First-principles data

With B3LYP, we obtain for ordered Mg0.5Zn0.5O in P4/mmm, No. 123 (+3% axial strain along [110] at fixed cross-section) a calculated band-gap energy of 3.58 eV. In the lab, Mg0.5Zn0.5O (alloy) shows a band gap of 4.5 eV (film, metastable solid solution).
Calculations on MgHg2Zn5Te8 in P3m1, No. 156 with r2SCAN meta-GGA yield an E_f of -0.51 eV atom⁻¹.
With DFT (PBEsol), we obtain for Ag2InSn in Amm2, No. 38 a bulk modulus B0 of 73 GPa.
With DFT (PBEsol), we obtain for Cu3Sb in I4/mmm (on the lattice of Ni3Sb) a phonon-limited in-plane resistivity ρab at 300 K of 6.192 μΩ cm, a c-axis resistivity due to electron-phonon scattering at 300 K of 6.486 μΩ cm, a λ of 0.337 and an electronic mean free path ℓ at 300 K of 12.94 nm.